{"compound": "InZr6C", "space_group": "R-3", "method": "WC", "mean density of states in a window of roughly ±0.4 eV centred on E_F [states/eV per atom]": 1.011}
{"compound": "Zr2Sn3S7Se3", "space_group": "Cm", "system": "sheet, 2 layers", "method": "DFT-LDA", "ionization potential [eV]": 6.4}
{"compound": "In3Sb2", "space_group": "P-3m1", "system": "(10-10) surface, 17.0 Å film", "method": "r2SCAN meta-GGA", "specific surface energy [J m⁻²]": 0.4}
{"compound": "GaAgMg2S4", "space_group": "I-42m", "system": "(100) slab, d_slab = 8.5 Å", "method": "DFT-LDA", "remark": "doubtful: it includes the strain energy of another functional's geometry", "specific surface energy [J m⁻²]": 1.1}
{"compound": "LaAcS4", "space_group": "Cm", "system": "(010) slab, d_slab = 5.2 Å", "method": "HSE06 hybrid DFT", "E_vac − E_CBM [eV]": 2.1}
{"compound": "SnAu4Sr", "space_group": "F-43m", "system": "K_{Sr} defect, sublattice concentration 1/4", "method": "DFT (PBEsol)", "remark": "doubtful", "substitution energy E_sub [eV]": 1.9}
{"compound": "Ca4AsBiO", "space_group": "I4mm", "method": "HSE06 hybrid DFT", "calculated max. energy gap near E_F [eV]": 1.745, "calculated highest occupied to lowest unoccupied eigenvalue gap [eV]": 1.745}
{"compound": "TaRuRhNi", "space_group": "Pmmm", "system": "Fe substituting for Ru, 1 in 8", "method": "r2SCAN meta-GGA", "mean density of states in a window of roughly ±0.4 eV centred on E_F [states/eV per atom]": 0.687, "spin polarization near the Fermi level [%]": 2.08, "total spin moment per cell [Bohr magnetons]": 5.261, "highest spin magnetic moment among all atomic sites [Bohr magnetons]": 2.817}
{"compound": "L21 Co2MnSi", "system": "As_{Si} defect, sublattice concentration 1/8", "method": "PET-OMat-S (machine-learned potential)", "substitution energy E_sub [eV]": 1.2}
{"compound": "K2S2O5", "space_group": "P2_1/m", "method": "HSE06 hybrid DFT", "calculated max. energy gap near E_F [eV]": 4.746, "calculated highest occupied to lowest unoccupied eigenvalue gap [eV]": 4.746}
{"compound": "Al6Ni2Co3Rh", "space_group": "C2/m", "method": "r2SCAN meta-GGA", "net magnetic moment μ [μB per atom]": 0.2}
{"compound": "MgCa2O3", "space_group": "P-3m1", "method": "HSE06 hybrid DFT", "V/N [Å³/atom]": 12}